Simulation summary

compound	space group	theory	remark	formation energy [eV per atom]
LaYTe2F2	P2/m	HSE06	-	-2.81
TiCu3	Fm-3m	RPA@PBEsol	doubtful: it includes the strain energy of another functional's geometry	-0.07
TiAuIn2	P4/mmm	MACE-MPA-0 (machine-learned potential)	-	-0.22
Mg2Sb2SeS3I2	Cm	r²SCAN+SOC	-	-0.90
In2Si2Te3S3	Cm	rVV10	-	-0.42
La2OTeS	Ima2	r2SCAN	-	-2.71
ordered Ge0.125Si0.875C	F-43m	PBEsol	-	-0.19
TiPt2Ag	I4/mmm	r2SCAN	-	-0.66
GaY2ScN4	Cm	r2SCAN	-	-1.47
LaYIn2Sc4Te4	I4mm	HSE06	-	-0.75
PdCd	Pmma	PET-OMAD-S (machine-learned potential)	-	-0.41
Ti2WAu	Ama2	r²SCAN+SOC	doubtful: it includes the strain energy of another functional's geometry	-0.23